Calculated properties

## CaAl2S4 (P-3m1)
DFT-r2SCAN results
shear modulus: 18 GPa
Young's modulus: 46 GPa

## orthorhombic B12 Si2 Sm3 (No. 65)
DFT-r2SCAN results
shear modulus: 100 GPa
Young's modulus: 249 GPa